Relaxed structures from a DFT study of Li on Ga's site next to Mn on Ga's site in GaN (P63mc)

They can include metastable forms, forms that only their symmetry keeps from distorting, and reference structures, such as a clean host or a free molecule. Many lattices were held, and may come from another functional. Learned potentials proposed many of the starting structures, and made any amorphous part.

A supercell with the defect (34 Ga, 1 Li, 1 Mn and 36 N atoms, net moment 2 μB), relaxed in r2SCAN:
72
Lattice="-7.9599 2.7574 5.1846 7.9599 -2.7574 5.1846 4.7759 8.2721 5.1846" pbc="T T T"
N 0.012 1.836 1.922
Ga -1.581 0.912 2.59
Ga 1.597 0.876 2.555
N 6.363 -1.846 4.542
N 1.599 0.931 4.529
N -3.174 3.669 4.544
N 0.002 3.67 4.549
N -1.556 0.928 4.553
N 4.766 0.921 4.551
N 3.18 3.655 4.554
Ga 4.77 -0.927 5.183
Ga -3.199 1.81 5.182
Ga 0.024 1.833 5.155
Ga 3.171 1.832 5.156
Ga 6.354 1.854 5.185
Ga -1.587 4.597 5.183
Ga 1.598 4.605 5.175
Ga 4.779 4.63 5.175
Ga 3.205 7.326 5.189
N 4.784 -0.92 7.128
N -3.153 1.836 7.144
N 6.347 1.836 7.141
N -4.776 4.595 7.108
N -1.586 4.583 7.139
N 1.586 4.603 7.134
N 4.762 4.577 7.14
N 7.958 4.591 7.142
N -0.018 7.368 7.133
N 3.177 7.351 7.148
N 0.095 1.797 7.168
N 3.099 1.796 7.169
N 6.373 7.352 7.179
Ga 7.932 6.449 7.75
Ga 4.808 6.452 7.75
Ga -1.602 0.886 7.79
Mn 1.595 0.918 7.791
Ga 4.786 0.889 7.792
Ga 7.96 0.914 7.769
Ga -3.186 3.669 7.771
Ga 0.013 3.703 7.796
Ga 3.171 3.709 7.792
Ga 6.366 3.685 7.777
Ga 9.544 3.684 7.785
Ga -4.774 6.435 7.779
Ga -1.593 6.44 7.788
Ga 1.584 6.453 7.786
Ga 0.03 9.189 7.841
N 1.594 1.053 9.513
N -0.012 3.685 9.735
N 3.188 3.682 9.732
N 6.362 3.673 9.731
N 9.531 3.682 9.735
N -1.594 6.433 9.733
N 1.593 6.416 9.734
N 4.777 6.436 9.743
N 7.96 6.437 9.743
N -3.25 9.16 9.717
N 0.073 9.159 9.717
Ga -0.033 1.843 10.35
Ga 6.367 7.367 10.323
Ga 3.22 1.846 10.35
Ga 1.591 4.598 10.379
Ga 4.783 4.606 10.371
Ga 7.952 4.6 10.369
Ga 3.179 7.349 10.359
Ga -0.003 7.385 10.365
Li -1.588 10.036 10.36
N 1.59 4.594 12.331
N 4.782 4.605 12.318
N 3.18 7.352 12.308
N 6.368 7.466 12.358
Ga 4.743 6.432 13.025

A supercell with the defect (34 Ga, 1 Li, 1 Mn and 36 N atoms, net moment 2 μB), relaxed in HSE06:
72
Lattice="-7.9599 2.7574 5.1846 7.9599 -2.7574 5.1846 4.7759 8.2721 5.1846" pbc="T T T"
N 0.012 1.835 1.918
Ga -1.58 0.91 2.589
Ga 1.597 0.877 2.552
N 6.361 -1.846 4.542
N 1.598 0.932 4.528
N -3.174 3.67 4.544
N 0.001 3.669 4.548
N -1.555 0.927 4.553
N 4.765 0.921 4.551
N 3.177 3.654 4.553
Ga 4.768 -0.927 5.183
Ga -3.198 1.809 5.181
Ga 0.024 1.833 5.151
Ga 3.169 1.833 5.151
Ga 6.353 1.856 5.184
Ga -1.586 4.597 5.182
Ga 1.597 4.604 5.173
Ga 4.777 4.628 5.175
Ga 3.203 7.324 5.189
N 4.786 -0.919 7.129
N -3.152 1.836 7.145
N 6.346 1.835 7.141
N -4.775 4.595 7.105
N -1.585 4.583 7.14
N 1.587 4.604 7.134
N 4.762 4.576 7.141
N 7.958 4.59 7.144
N -0.016 7.367 7.134
N 3.177 7.351 7.149
N 0.098 1.8 7.169
N 3.095 1.797 7.17
N 6.374 7.351 7.194
Ga -1.605 0.883 7.791
Mn 1.594 0.92 7.794
Ga 4.787 0.887 7.792
Ga 7.96 0.913 7.767
Ga -3.185 3.669 7.769
Ga 0.015 3.707 7.796
Ga 3.171 3.712 7.793
Ga 6.366 3.684 7.777
Ga 9.542 3.682 7.785
Ga -4.773 6.436 7.777
Ga -1.592 6.442 7.787
Ga 7.934 6.447 7.751
Ga 1.585 6.453 7.786
Ga 4.808 6.451 7.751
Ga 0.034 9.188 7.842
N 1.594 1.065 9.496
N -0.013 3.687 9.735
N 3.189 3.686 9.733
N 6.361 3.674 9.732
N 9.529 3.68 9.736
N -1.595 6.434 9.734
N 1.595 6.414 9.734
N 4.777 6.437 9.746
N 7.96 6.437 9.747
N -3.259 9.154 9.715
N 0.083 9.153 9.715
Ga -0.042 1.849 10.347
Ga 3.227 1.853 10.348
Ga 6.367 7.37 10.318
Ga 1.591 4.598 10.379
Ga 4.784 4.609 10.372
Ga 7.952 4.6 10.37
Ga 3.18 7.349 10.359
Ga -0.001 7.383 10.364
Li -1.588 10.015 10.369
N 1.59 4.593 12.331
N 4.783 4.606 12.319
N 3.179 7.351 12.31
N 6.369 7.471 12.362
Ga 4.741 6.432 13.026

A supercell with the defect (34 Ga, 1 Li, 1 Mn and 36 N atoms, net moment 2 μB), relaxed in PBEsol:
72
Lattice="-7.9599 2.7574 5.1846 7.9599 -2.7574 5.1846 4.7759 8.2721 5.1846" pbc="T T T"
N 0.012 1.835 1.922
Ga -1.58 0.911 2.591
Ga 1.597 0.876 2.556
N 6.363 -1.846 4.542
N 1.599 0.93 4.528
N -3.174 3.668 4.544
N 0.001 3.67 4.548
N -1.555 0.928 4.553
N 4.766 0.921 4.551
N 3.179 3.654 4.554
Ga 4.77 -0.927 5.183
Ga -3.198 1.809 5.182
Ga 0.025 1.833 5.156
Ga 3.17 1.831 5.158
Ga 6.353 1.855 5.185
Ga -1.588 4.597 5.183
Ga 1.598 4.605 5.174
Ga 4.778 4.629 5.175
Ga 3.204 7.325 5.189
N 4.784 -0.92 7.128
N -3.153 1.835 7.144
N 6.347 1.836 7.14
N -4.776 4.595 7.108
N -1.586 4.583 7.139
N 1.586 4.603 7.133
N 4.762 4.578 7.14
N 7.958 4.591 7.142
N -0.017 7.366 7.133
N 3.177 7.351 7.148
N 0.099 1.796 7.169
N 3.096 1.795 7.17
N 6.373 7.351 7.18
Ga -1.6 0.886 7.79
Mn 1.595 0.92 7.788
Ga 4.784 0.89 7.791
Ga 7.959 0.913 7.769
Ga -3.186 3.669 7.771
Ga 0.014 3.703 7.795
Ga 3.171 3.707 7.791
Ga 6.365 3.685 7.777
Ga 9.544 3.684 7.785
Ga -4.774 6.435 7.78
Ga -1.592 6.44 7.788
Ga 7.932 6.449 7.751
Ga 1.584 6.453 7.787
Ga 4.809 6.452 7.752
Ga 0.032 9.188 7.842
N 1.593 1.066 9.5
N -0.012 3.687 9.734
N 3.189 3.683 9.732
N 6.361 3.673 9.731
N 9.53 3.682 9.735
N -1.594 6.434 9.734
N 1.595 6.415 9.734
N 4.778 6.436 9.745
N 7.96 6.436 9.745
N -3.253 9.158 9.716
N 0.076 9.156 9.717
Ga 6.367 7.368 10.327
Ga -0.036 1.845 10.35
Ga 3.222 1.848 10.351
Ga 1.592 4.597 10.379
Ga 4.783 4.606 10.372
Ga 7.951 4.599 10.37
Ga 3.179 7.349 10.359
Ga -0.002 7.383 10.365
Li -1.588 10.033 10.36
N 1.589 4.594 12.331
N 4.782 4.604 12.318
N 3.18 7.352 12.307
N 6.368 7.472 12.362
Ga 4.743 6.431 13.025

A supercell with the defect (34 Ga, 1 Li, 1 Mn and 36 N atoms, net moment 2 μB), relaxed in RPBE:
72
Lattice="-7.9599 2.7574 5.1846 7.9599 -2.7574 5.1846 4.7759 8.2721 5.1846" pbc="T T T"
N 0.011 1.834 1.923
Ga -1.582 0.911 2.591
Ga 1.596 0.873 2.554
N 6.362 -1.847 4.542
N 1.598 0.93 4.527
N -3.174 3.668 4.545
N 0.002 3.67 4.55
N -1.56 0.929 4.554
N 4.766 0.921 4.552
N 3.183 3.658 4.555
Ga 4.769 -0.928 5.181
Ga -3.205 1.809 5.182
Ga 0.023 1.832 5.158
Ga 3.171 1.833 5.159
Ga 6.355 1.853 5.186
Ga -1.588 4.596 5.184
Ga 1.599 4.606 5.174
Ga 4.783 4.636 5.174
Ga 3.211 7.325 5.188
N 4.782 -0.921 7.128
N -3.153 1.836 7.144
N 6.347 1.836 7.141
N -4.777 4.595 7.11
N -1.586 4.581 7.14
N 1.586 4.603 7.133
N 4.763 4.577 7.139
N 7.958 4.592 7.142
N -0.018 7.369 7.133
N 3.177 7.35 7.148
N 0.097 1.794 7.171
N 3.096 1.794 7.172
N 6.373 7.354 7.151
Ga 4.812 6.454 7.745
Ga 7.928 6.452 7.744
Ga -1.601 0.885 7.789
Mn 1.595 0.913 7.795
Ga 4.785 0.89 7.792
Ga 7.959 0.912 7.77
Ga -3.187 3.669 7.772
Ga 0.014 3.7 7.796
Ga 3.171 3.708 7.792
Ga 6.367 3.685 7.777
Ga 9.545 3.685 7.784
Ga -4.773 6.436 7.78
Ga -1.592 6.439 7.788
Ga 1.583 6.453 7.786
Ga 0.027 9.19 7.846
N 1.593 1.026 9.52
N -0.01 3.681 9.736
N 3.187 3.68 9.733
N 6.363 3.673 9.731
N 9.535 3.684 9.735
N -1.593 6.433 9.734
N 1.591 6.418 9.734
N 4.778 6.435 9.739
N 7.958 6.437 9.739
N -3.228 9.174 9.725
N 0.051 9.173 9.726
Ga 6.366 7.366 10.326
Ga -0.032 1.838 10.352
Ga 3.217 1.842 10.352
Ga 1.59 4.598 10.38
Ga 4.782 4.606 10.37
Ga 7.953 4.601 10.368
Ga 3.179 7.348 10.357
Ga -0.006 7.391 10.364
Li -1.589 10.054 10.355
N 1.589 4.595 12.332
N 4.783 4.606 12.318
N 3.184 7.35 12.306
N 6.368 7.466 12.356
Ga 4.747 6.433 13.029
